DFT results

cubic ReMn3Co8Ge4 (space group Pm-3m, cubic)
functional: r2SCAN
largest atomic moment: 3.35 μB
magnetisation: 1.23 T
size of the spin polarisation at Fermi level: 100 %
lead of parallel spins over the best other order: 112 meV per magnetic atom

trigonal Sc2WO6 (space group P321, trigonal)
functional: HSE06
calculated least direct gap: 4.67 eV

Y2WO6 (space group P212121)
functional: r2SCAN+rVV10
net magnetic moment: 0.00 μB/atom

tetragonal Mo5Si3, neutral Si vacancy defect (Vac_Si)
functional: r2SCAN
energy of a vacancy of the most electronegative element: 2.54 eV
change of the net moment by a vacancy: 0.00 μB

tetragonal MgTi7Al8 (space group I4/mmm, tetragonal)
functional: r2SCAN
remark: the magnetic order is undecided
net magnetic moment: 0.18 μB/atom

KCoGa2 (space group Cmme)
functional: r2SCAN
density: 3.77 g/cm³
energy above competing phases: 183 meV/atom
cohesive energy: 2.82 eV/atom
states at Fermi level: 0.43 per eV per atom

orthorhombic CdAl2SiP4(210) surface (space group Pmn2_1, orthorhombic)
functional: r2SCAN+rVV10
surface energy: 0.96 J/m2

hexagonal PtMoN2 (space group P-6m2, hexagonal)
functional: r2SCAN
volume: 11.6 Å³/atom

tetragonal La15Pt44B16 (space group P4, tetragonal)
functional: r2SCAN
density: 14.32 g/cm³
energy above competing phases: 25 meV/atom
cohesive energy: 6.39 eV/atom
states at Fermi level: 0.23 per eV per atom

tetragonal La5Ag2Sb (space group I4/mcm, tetragonal), neutral Sb vacancy defect (Vac_Sb), Sb-rich growth conditions
functional: r2SCAN+rVV10
formation energy: 3.60 eV

Mg4As2Te (space group R-3m)
functional: r2SCAN
formation energy: -0.70 eV/atom

Cu16ReB15S32 (space group P-4)
functional: r2SCANh
volume: 14.3 Å³/atom

hexagonal Ca6MnN5 (space group P6_3/mcm, hexagonal)
functional: r2SCAN
density: 2.98 g/cm³
energy above competing phases: -19 meV/atom
cohesive energy: 4.33 eV/atom

monoclinic Mg5Cd3Hf4O16 (space group C2, monoclinic)
functional: r2SCAN+rVV10
net magnetic moment: 0.00 μB/atom

Li4Mg2Mn2Sc3AlO12 (space group P2)
functional: r2SCAN+U
formation energy: -2.95 eV/atom

SrO (space group Pm-3m)
functional: r2SCAN+rVV10
net magnetic moment: 0.00 μB/atom

orthorhombic KCN (space group Pmmn, orthorhombic)
functional: r2SCAN+rVV10
calculated least direct gap: 5.83 eV

tetragonal CdAl2SiAs4 (space group I-4, tetragonal), Sb atom occupying a Si lattice site (Sb_Si)
functional: the study of a defect in HSE06 (with r2SCAN+rVV10's lattice and size correction)
Sb's donor level below the conduction-band bottom, by HSE06: 0.43 eV
defect's acceptor level by HSE06, above the valence-band top: 1.57 eV
defect's deepest level by HSE06, from the nearer band edge: 0.43 eV

rhombohedral Hf21TlGe2C14Sb12(0001) surface (space group R-3, rhombohedral), slab: large
functional: RPBE
adsorption energy of H by RPBE: 0.06 eV

tetragonal Sc4Co4Ge7 (space group I4/mmm, tetragonal)
functional: r2SCAN
largest atomic moment: 0.77 μB
magnetisation: 0.00 T
size of the spin polarisation at Fermi level: 0.00 %
lead of parallel spins over the best other order: -10 meV per magnetic atom

orthorhombic YGaC (space group Cmcm, orthorhombic)
functional: r2SCAN
density: 5.90 g/cm³
energy above competing phases: 147 meV/atom
cohesive energy: 5.30 eV/atom
states at Fermi level: 0.14 per eV per atom

orthorhombic WAs (space group Pnma, orthorhombic)
functional: r2SCAN
volume: 16.3 Å³/atom

hexagonal Ni3In2Sn (space group P-6m2, hexagonal)
functional: r2SCAN
formation energy: -0.24 eV/atom

orthorhombic ZrSn2 (space group Fddd, orthorhombic)
functional: r2SCAN
shear modulus: 61 GPa
Young's modulus: 150 GPa